First-principles data

| Compound | Space group | Functional | Computed smallest direct gap [eV] |
|---|---|---|---|
| Ba3(VO)2(PO4)4 | P-1, no. 2 | DFT (r2SCAN) | 2.00 |